DFT results

## anatase-type TiO2 containing 1 interstitial H and 1 Ti-site Y for every 8 formula units, space group P1, fully optimized lattice, most stable atomic arrangement found, axes referred to ideal anatase with a ≤ b
LDA results
remark: the same calculation in r2SCAN+rVV10 missed its lab check; the cell is polar, so this may be a frozen ferroelectric's response
fraction of the c-axis ionic permittivity due to the soft mode: 0.17